Calculations on amorphous SiBCN with 8% H and one added Y atom (charge q = +3, E$_F$ − E$_{VBM}$ = E$_g$/2, mean of the per-cell minimum-energy sites) with PBEsol on r²SCAN geometries (remark: not checked against measurements; the glass is a bond-switching model; the guest binds to a flaw of the glass in some cells; the glass settled further in some cells) yield a solution energy referenced to bulk Y of -1.50 eV and a formation energy with μ_Y set to the energy of an isolated Y atom of -6.11 eV.

With scalar-relativistic PBE0, we obtain for an isolated pair of neutral Lu and Pb atoms (lowest electronic state found, relative to the separate atoms) (remark: not checked against measurements) an energy relative to the separated atoms at R = 0.45 Å of 7704.9 eV, an energy relative to the separated atoms at R = 0.5 Å of 5401.3 eV, an energy relative to the separated atoms at R = 0.6 Å of 2758.1 eV, an energy relative to the separated atoms at R = 0.7 Å of 1525.0 eV, an energy relative to the separated atoms at R = 0.8 Å of 882.5 eV and an energy relative to the separated atoms at R = 0.9 Å of 529.8 eV.

Calculations on Ir(C2H4)2Cp adsorbed on Si-terminated IrSi(011) (axes b < a < c) with rev-vdW-DF2 yield a shortest interfacial Ir–Si bond, adsorbate Ir to surface Si of 2.43 angstrom, a shortest bond between an Ir atom of the adsorbate and an Ir atom of the surface of 3.04 angstrom, a shortest interfacial C–Ir bond, adsorbate C to surface Ir of 2.18 angstrom and a shortest interfacial C–Si bond, adsorbate C to surface Si of 1.89 angstrom.

Calculations on the gas-phase protolysis Pt(CH3)2(cod) + PH3 → Pt(CH3)(PH2)(cod) + CH4 (cod: 1,5-cyclooctadiene) with ωB97M-V//ωB97X-D3(BJ) (remark: this method missed its lab check on transition metals' reaction enthalpies) yield a 298 K reaction enthalpy of -86.4 kJ/mol, a reaction free energy ΔG at 100 °C and 1 bar of -83.3 kJ/mol, a reaction free energy ΔG at 200 °C and 1 bar of -82.3 kJ/mol, a reaction free energy ΔG at 300 °C and 1 bar of -81.3 kJ/mol and a reaction free energy ΔG at 400 °C and 1 bar of -80.2 kJ/mol.